Computed values

crystal	space group	case	functional	remark	result
Zn8SeTe7	Pmm2	+2.4% shear strain between [100] and [001]	BEEF-vdW	-	photon energy at which the absorption coefficient reaches 10 μm⁻¹ 2.408 eV; R at 589 nm 30.68 %; n(589 nm) 3.462; n(193 nm) 1.474
AlAsSiS	P3m1, #156	-	rev-vdW-DF2	-	volume 22.6 Å3/atom
VMo2S4Te2	P3m1, #156	in the WMo2S4Te2 lattice	r2SCAN+D3(BJ)	-	magnetic moment 0.12 μB per atom
C5H9Br4Hg2NO2	P1, #1	-	rVV10	doubtful: the cell isn't fully relaxed	directionally averaged hole effective mass (harmonic mean) 1.395 m₀; modulus of rigidity (Hill average) 5.81 GPa; Young's modulus (Voigt–Reuss–Hill average) 15.37 GPa; ν (Hill average) 0.322; longitudinal wave velocity of the polycrystalline aggregate 2.314 km/s